DFT results

LaAgOS (space group I-4m2), on the lattice of ErAgOS by PBE -> average nearest-neighbor distance 2.499 Å, La-site bond distance averaged over the first neighbor shell 2.610 Å
CsCl-type CoGa, biaxially strained by -1.5% in the (001) plane by r2SCAN -> crystallographic density Dx 9.361 g/cm^3, average nearest-neighbor distance 2.457 Å, minimum distance from Co to its nearest neighbors 2.457 Å, maximum distance from Co to its first-shell neighbors 2.457 Å, out-of-plane strain ε⊥ for the (001) orientation 2.275 %
zincblende tantalum mononitride by PBE -> density of electronic states g(E) within roughly 0.2 eV on either side of the Fermi level 0.625 states/eV per atom, mean Fermi speed 3.881 10⁵ m/s
S3 Se1 V1 W1 (space group P3m1), +2% strain applied along the [11-20] axis by HSE03 -> net magnetization 0.17 Bohr magnetons per atom
Al4HfZrC5 (space group R3m), -3% biaxial strain in the (0001) plane, other dimensions held by PBE -> density of electronic states g(E) within roughly 0.4 eV on either side of the Fermi level 0.152 states/eV per atom
Co7 Ni1 (space group Pmm2) by PBEsol -> volume 10.3 Å³/atom
ordered MoS0.5Se1.5, freestanding sheet, in-plane strain: -0.8%, biaxial by HSE06@PBE -> calculated band gap 2.02 eV
ordered GaTe0.25Se0.25S0.5 (space group P3m1), biaxially strained by +1.6% in the (0001) plane by HSE06@PBE -> calculated band gap 0.86 eV